Calculated properties

According to harmonic transition-state theory on RPBE//rev-vdW-DF2, Ti(CH3)Cl3* → Ti(CH2)Cl3* + H* on Al3Ti(110), Al-terminated, 5.7 C2H5 nm⁻² precoverage (1.4 nm² cell) (remark: the layer rearranges into a higher form than its reference, and a lower one may exist; a lower path may have been missed; may be too fast, as any rise to the separated fragments isn't counted) has a log10 of the reaction probability per collision from the gas (300 °C, if the layer doesn't block it) of -35.0.

According to r2SCAN + T-matrix and Boltzmann transport, a chromium-on-aluminum substitution in zinc-blende aluminum arsenide (F-43m) (charge -1, 4 unpaired electrons, no free-carrier scattering) (remark: this method missed its lab check on dopants that give free carriers; the defect's scattering is probably a little low; leaves out scattering by the defect's spin or reorientation) has a threshold defect concentration (lowering the lattice thermal conductivity at 300 K by 10%) of 1.1e+18 cm⁻³ and a threshold defect concentration (lowering the lattice thermal conductivity at 300 K by 50%) of 1.7e+19 cm⁻³.